Simulation summary

NdNiSb (P63mc, hexagonal) was studied in DFT-r2SCAN, where its atomic volume equals 22.6 Å^3/atom. BiICl2 (P-1, triclinic) was studied in vdW-DF3-opt2, where its decomposition energy (negative if stable) equals 17 meV atom⁻¹. a (112)-oriented BaPd2Sb2 surface (I4/mmm, tetragonal) was studied in r²SCAN+rVV10, where its electron work function equals 3.86 eV. Within DFT-r2SCAN, NpCu4Si2 (Cmmm, orthorhombic) is found to have a mass density of 8.86 g/cm3, an atomisation energy per atom of 4.50 eV atom⁻¹ and a density of states at the Fermi level of 0.392 per eV per atom. the complex of 3-fold coordinated F with an adjacent Sn atom in the polar HfO2 polymorph at a chemical potential offset Δμ(O) = −2 eV was studied in VASP (HSE06 single points, Freysoldt), where its optical trap depth E_opt for the first electron equals 3.14 eV and its binding energy (BE) equals -0.149 eV. HO–Si–S–Si–OH dimers at +0.5% strain was studied in DFT-PBE, where its sum of the strain and steric energies equals 0.14 eV per dimer and its ionization potential (IP) equals 4.64 eV. Ce2N3H (P3m1, trigonal) (spin polarization neglected) was studied in r²SCAN+rVV10, where its atomic volume equals 12.9 Å^3/atom. ordered UFe2Ge0.5Si1.5 (Amm2, orthorhombic) was studied in DFT-r2SCAN, where its E_form equals -0.38 eV atom⁻¹. Within DFT-r2SCAN, Ti3Nb2Ge3 (I4/m, tetragonal) is found to have a theoretical VBM–CBM gap of 0.00 eV. Within VASP (PBEsol with hybrid band edges), GaAs, doped with 10^18.16 cm⁻³ Zn, grown at 400 °C with anion share 0.55 is found to have a log10 of the hole concentration in cm⁻³ of 18.11, an acceptor binding energy of 0.0223 eV, a log10 of the compensating charge concentration in cm⁻³ of 12.42 and a chemical-potential supersaturation of -0.195 eV. RaRh2Ge2 (I4/mmm, tetragonal) was studied in DFT-r2SCAN, where its mass density equals 8.52 g/cm3, its decomposition energy (negative if stable) equals -118 meV atom⁻¹, its atomisation energy per atom equals 4.77 eV atom⁻¹ and its density of states at the Fermi level equals 0.25 per eV per atom. Within DFT-r2SCAN, the (001) surface of YScGe2 (Pmmn) is found to have a surface energy of 1.01 J/m^2. ErMn2Ge2 (I4/mmm, tetragonal) was studied in DFT-r2SCAN (remark: 4f moments left out), where its net spin moment equals 0.00 μB per atom. NaNi2P2 (I4/mmm, tetragonal) was studied in DFT-PBE, where its E_form equals -0.53 eV atom⁻¹. Within DFT-r2SCAN, Ca2BiVO6 (Cmc21, orthorhombic) is found to have a net spin moment of 0.00 μB per atom. Within DFT-r2SCAN, CaAl2O4 (P21/m, monoclinic) is found to have a mass density of 3.48 g/cm3, a decomposition energy (negative if stable) of 12 meV atom⁻¹ and an atomisation energy per atom of 6.26 eV atom⁻¹. Measurements on CaAl2O4 (P21/c) find a density of 2.981 g/cm³ (298 K). Within RPBE, a (110)-oriented MnBi2 surface (I4/mcm, tetragonal) is found to have a DFT (RPBE) adsorption energy for H* of 0.48 eV, an E_ads of CH3 (RPBE) of 1.32 eV and a relative adsorption energy Ead(H) − Ead(CH3) at the RPBE level of -0.84 eV. NbWO5Br (P21, monoclinic) was studied in DFT-r2SCAN, where its net spin moment equals 0.00 μB per atom. CdSe2O5 (C2/c) was studied in DFT-r2SCAN, where its E_form equals -0.97 eV atom⁻¹. Experiment gives CdSe2O5 (phase not stated) a formation enthalpy of -828 kJ/mol, or -1.07 eV/atom (298.15 K). CsCl-type LiAu (Pm-3m) was studied in DFT-r2SCAN, where its mass density equals 11.39 g/cm3, its atomisation energy per atom equals 3.02 eV atom⁻¹ and its density of states at the Fermi level equals 0.222 per eV per atom. Ru/Co3/Cu2 at +1.1% strain was studied in DFT-PBEsol, where its strain energy E_strain of the magnet/cap stack equals 2.45 J/m^2. KYCu2P2 (P-3m1, trigonal) (face: (0 0 1)) was studied in a learned potential, on slabs that it relaxed and DFT didn't, where its area-weighted surface energy of the Wulff shape (MLIP-relaxed slabs, no DFT relaxation) equals 0.85 J/m^2, its area fraction of the dominant facet family in the Wulff shape (MLIP-relaxed slabs, no DFT relaxation) equals 29 %, its equilibrium morphology flatness from MLFF-optimised slabs without DFT re-optimisation equals 1.54, its elongation of the Wulff polyhedron based on surface slabs relaxed by a machine-learned force field instead of DFT equals 1, its sphericity of the equilibrium crystal shape from slabs relaxed with a machine-learning potential rather than DFT equals 0.90 and its relative area of the {001} form in the equilibrium morphology (slabs optimised with a machine-learning force field, not by DFT) equals 29 %. pyrochlore La2Hf2O7 was studied in r²SCAN+rVV10, where its E_form equals -3.90 eV atom⁻¹. Within r²SCAN+rVV10, K3LuI6 (R-3, rhombohedral) is found to have an E_form of -1.61 eV atom⁻¹.